When Pb$_{3}$Sn$_{2}$Se$_{2}$Te$_{3}$ (R3m, rhombohedral) is calculated with PET-OMAD-S (machine-learned potential), the elastic constant C44 is 43.32 GPa, the Poisson's ratio (Hill average) is 0.275, the longitudinal speed of sound in a polycrystal is 3.126 km/s, the transverse speed of sound in a polycrystal is 1.742 km/s and the elastic Debye temperature is 184.9 K.

When InGa$_{4}$BAs$_{6}$ (P3m1, trigonal) is calculated with GFN1-xTB (tight binding), the elastic constant C44 is 22.04 GPa, the Poisson's ratio (Hill average) is 0.324, the Vickers hardness (empirical estimate) is 4.093 GPa, the longitudinal speed of sound in a polycrystal is 4.434 km/s, the transverse speed of sound in a polycrystal is 2.262 km/s and the elastic Debye temperature is 268.1 K.

We ran PBEsol+D3 on Cd$_{2}$AsCl (I$\bar{4}$2d, tetragonal) and found that its elastic constant C44 is 10.96 GPa.

We ran SevenNet-0 (machine-learned potential) on HfPt2Cu (I4/mmm) and found that its elastic constant C44 is 48.84 GPa, its Poisson's ratio (Hill average) is 0.412, its longitudinal speed of sound in a polycrystal is 4.033 km/s, its transverse speed of sound in a polycrystal is 1.558 km/s and its elastic Debye temperature is 209.4 K.

When MgGeBi2 (I-42d) is calculated with N12, the elastic constant C44 is 16.61 GPa, the Poisson's ratio (Hill average) is 0.341, the longitudinal speed of sound in a polycrystal is 2.839 km/s, the transverse speed of sound in a polycrystal is 1.396 km/s and the elastic Debye temperature is 143.3 K.

When Zr$_{4}$SnC$_{2}$Sb (P$\bar{6}$m2, hexagonal) is calculated with MACE-MPA-0 (machine-learned potential), the elastic constant C44 is 91.99 GPa, the Poisson's ratio (Hill average) is 0.278, the longitudinal speed of sound in a polycrystal is 6.005 km/s, the transverse speed of sound in a polycrystal is 3.332 km/s and the elastic Debye temperature is 422.7 K.

We ran PET-MAD-S 1.6 (machine-learned potential) on Mo$_{6}$IrPt (P4/mmm, tetragonal) and found that its elastic constant C44 is 120.5 GPa, its Poisson's ratio (Hill average) is 0.378, its longitudinal speed of sound in a polycrystal is 5.066 km/s, its transverse speed of sound in a polycrystal is 2.243 km/s and its elastic Debye temperature is 303.6 K.

We ran PET-OMAD-S (machine-learned potential) on Rb2ZnGeS4 (I-42m, tetragonal) and found that its elastic constant C44 is 12.22 GPa, its Poisson's ratio (Hill average) is 0.255, its longitudinal speed of sound in a polycrystal is 3.604 km/s, its transverse speed of sound in a polycrystal is 2.066 km/s and its elastic Debye temperature is 235.8 K.

When Pb$_{3}$CdSe$_{2}$Te$_{2}$ (R$\bar{3}$m, rhombohedral) is calculated with GFN1-xTB (tight binding), the elastic constant C44 is 35.03 GPa, the Poisson's ratio (Hill average) is 0.355, the longitudinal speed of sound in a polycrystal is 3.445 km/s, the transverse speed of sound in a polycrystal is 1.634 km/s and the elastic Debye temperature is 180.8 K.

We ran SevenNet-l3i5 (machine-learned potential) on Dy$_{2}$ScInO (P4/mmm, tetragonal) and found that its elastic constant C44 is 44.48 GPa, its Poisson's ratio (Hill average) is 0.343, its longitudinal speed of sound in a polycrystal is 4.294 km/s, its transverse speed of sound in a polycrystal is 2.101 km/s and its elastic Debye temperature is 255.5 K.

When PbSn$_{2}$Te$_{3}$ (P$\bar{3}$m1, trigonal) is calculated with PET-OMAD-S (machine-learned potential), the elastic constant C44 is 42.66 GPa, the Poisson's ratio (Hill average) is 0.283, the longitudinal speed of sound in a polycrystal is 3.147 km/s, the transverse speed of sound in a polycrystal is 1.731 km/s and the elastic Debye temperature is 181.4 K.

When In$_{2}$Ga$_{3}$AsSb$_{4}$ (R3m, rhombohedral) is calculated with PET-OMat-S+D3(BJ) (machine-learned potential), the elastic constant C44 is 21.54 GPa, the Poisson's ratio (Hill average) is 0.286, the Vickers hardness (empirical estimate) is 3.636 GPa, the longitudinal speed of sound in a polycrystal is 3.810 km/s, the transverse speed of sound in a polycrystal is 2.084 km/s and the elastic Debye temperature is 222.7 K.

When MgTiAuZn (F-43m) is calculated with DFT (LDA), the elastic constant C44 is 95.79 GPa, the Poisson's ratio (Hill average) is 0.316, the longitudinal speed of sound in a polycrystal is 4.769 km/s, the transverse speed of sound in a polycrystal is 2.471 km/s and the elastic Debye temperature is 329.9 K.

We ran MACE-MPA-0+D3(BJ) (machine-learned potential) on ScLiSe2 (P-3m1) and found that its elastic constant C44 is 33.55 GPa, its Poisson's ratio (Hill average) is 0.205, its longitudinal speed of sound in a polycrystal is 4.846 km/s, its transverse speed of sound in a polycrystal is 2.952 km/s and its elastic Debye temperature is 359.4 K.

We ran PET-OMAD-S (machine-learned potential) on Ti$_{4}$CuInC$_{2}$ (P$\bar{6}$m2, hexagonal) (remark: doubtful: the cell is unstable against strain in DFT) and found that its elastic constant C44 is 51.26 GPa, its Poisson's ratio (Hill average) is 0.287, its longitudinal speed of sound in a polycrystal is 6.113 km/s, its transverse speed of sound in a polycrystal is 3.342 km/s and its elastic Debye temperature is 464.6 K.

We ran DFT-HSE06 on MgYCu$_{2}$ (Fm$\bar{3}$m, cubic) and found that its elastic constant C44 is 12.85 GPa, its Poisson's ratio (Hill average) is 0.393, its longitudinal speed of sound in a polycrystal is 4.061 km/s, its transverse speed of sound in a polycrystal is 1.703 km/s and its elastic Debye temperature is 216.3 K.

When Sr$_{2}$PdAl$_{2}$Ga (P$\bar{6}$m2, hexagonal) is calculated with PET-OMat-S (machine-learned potential), the elastic constant C44 is 23.74 GPa, the highest zone-centre vibration of the computed cell is 290.9 cm⁻¹, the energy of mixing from Sr2PdGa3 and Sr2PdAl3 in the P-6m2 structure is -23.97 meV/atom, the Poisson's ratio (Hill average) is 0.285, the longitudinal speed of sound in a polycrystal is 4.142 km/s and the transverse speed of sound in a polycrystal is 2.270 km/s.

We ran AM05 on half-Heusler TiPdGe and found that its elastic constant C44 is 77.51 GPa, its Poisson's ratio (Hill average) is 0.335, its longitudinal speed of sound in a polycrystal is 5.474 km/s, its transverse speed of sound in a polycrystal is 2.725 km/s and its elastic Debye temperature is 354.5 K.

We ran PET-MAD-S 1.6 (machine-learned potential) on Ti3Nb3Al2C4 (P-3m1) and found that its elastic constant C44 is 140.7 GPa, its Poisson's ratio (Hill average) is 0.215, its longitudinal speed of sound in a polycrystal is 7.863 km/s, its transverse speed of sound in a polycrystal is 4.739 km/s and its elastic Debye temperature is 660.9 K.

We ran MACE-MPA-0 (machine-learned potential) on MnNi$_{2}$Zn$_{4}$ (R$\bar{3}$m, rhombohedral) and found that its elastic constant C44 is 30.91 GPa, its Poisson's ratio (Hill average) is 0.306, its longitudinal speed of sound in a polycrystal is 4.349 km/s, its transverse speed of sound in a polycrystal is 2.300 km/s and its elastic Debye temperature is 322.6 K.

We ran DFT-HSE06 on In$_{4}$PBi$_{2}$Sb (P$\bar{4}$m2, tetragonal) and found that its elastic constant C44 is 27.18 GPa, its Poisson's ratio (Hill average) is 0.290, its longitudinal speed of sound in a polycrystal is 3.404 km/s, its transverse speed of sound in a polycrystal is 1.851 km/s and its elastic Debye temperature is 189.7 K.

We ran DFT (LDA) on LiNbOsPb (F$\bar{4}$3m, cubic) and found that its elastic constant C44 is 76.00 GPa, its Poisson's ratio (Hill average) is 0.349, its longitudinal speed of sound in a polycrystal is 4.442 km/s, its transverse speed of sound in a polycrystal is 2.140 km/s and its elastic Debye temperature is 285.4 K.

When BeCuP (F-43m) is calculated with PBEsol+D3(BJ), the elastic constant C44 is 55.63 GPa, the Poisson's ratio (Hill average) is 0.340, the longitudinal speed of sound in a polycrystal is 6.556 km/s, the transverse speed of sound in a polycrystal is 3.226 km/s and the elastic Debye temperature is 470.5 K.

When ZnNi$_{2}$Sb (Fm$\bar{3}$m, cubic) is calculated with DFT-PBEsol, the elastic constant C44 is 47.19 GPa, the Poisson's ratio (Hill average) is 0.407, the longitudinal speed of sound in a polycrystal is 4.499 km/s, the transverse speed of sound in a polycrystal is 1.781 km/s and the elastic Debye temperature is 252.4 K.

We ran SevenNet-0 (machine-learned potential) on Hf$_{3}$Mn$_{2}$Pd (P4/mmm, tetragonal) and found that its elastic constant C44 is 31.32 GPa, its Poisson's ratio (Hill average) is 0.394, its longitudinal speed of sound in a polycrystal is 4.055 km/s, its transverse speed of sound in a polycrystal is 1.696 km/s and its elastic Debye temperature is 224.0 K.

When Mn3Pb (P63/mmc) is calculated with MACE-MPA-0 (machine-learned potential), the elastic constant C44 is 41.71 GPa, the Poisson's ratio (Hill average) is -0.251, the longitudinal speed of sound in a polycrystal is 2.634 km/s, the transverse speed of sound in a polycrystal is 2.041 km/s and the elastic Debye temperature is 262.4 K.

We ran DFT-PBEsol on PtGaSi (F$\bar{4}$3m, cubic) and found that its elastic constant C44 is 29.22 GPa, its Drude plasma energy (mean over directions) is 7.099 eV, its resistivity times mean free path, ρλ (mean over directions) is 9.995 10⁻¹⁶ Ω m², its Poisson's ratio (Hill average) is 0.424, its longitudinal speed of sound in a polycrystal is 4.278 km/s and its transverse speed of sound in a polycrystal is 1.556 km/s.

When SrAgO2 (P4/mmm) is calculated with PET-OMAD-S (machine-learned potential), the elastic constant C44 is 23.98 GPa, the Poisson's ratio (Hill average) is 0.294, the longitudinal speed of sound in a polycrystal is 4.986 km/s, the transverse speed of sound in a polycrystal is 2.691 km/s and the elastic Debye temperature is 366.7 K.

When CuAl$_{4}$ (R$\bar{3}$m, rhombohedral) is calculated with EAM (force field), the elastic constant C44 is 29.84 GPa, the Poisson's ratio (Hill average) is 0.336, the longitudinal speed of sound in a polycrystal is 5.969 km/s, the transverse speed of sound in a polycrystal is 2.967 km/s and the elastic Debye temperature is 395.5 K.

We ran DFT-PBEsol on In7P2As4Sb (R3m) and found that its elastic constant C44 is 23.02 GPa, its Poisson's ratio (Hill average) is 0.300, its Vickers hardness (empirical estimate) is 3.881 GPa, its longitudinal speed of sound in a polycrystal is 4.080 km/s, its transverse speed of sound in a polycrystal is 2.181 km/s and its elastic Debye temperature is 238.1 K.

We ran PET-OMat-S (machine-learned potential) on NbNiCuAl (P6$_{3}$mc, hexagonal) and found that its elastic constant C44 is 73.27 GPa, its Poisson's ratio (Hill average) is 0.296, its longitudinal speed of sound in a polycrystal is 5.997 km/s, its transverse speed of sound in a polycrystal is 3.228 km/s and its elastic Debye temperature is 444.4 K.

When WRu$_{2}$Si (P4/mmm, tetragonal) is calculated with PET-OMAD-S (machine-learned potential), the elastic constant C44 is 150.7 GPa, the Poisson's ratio (Hill average) is 0.294, the longitudinal speed of sound in a polycrystal is 6.054 km/s, the transverse speed of sound in a polycrystal is 3.268 km/s and the elastic Debye temperature is 457.7 K.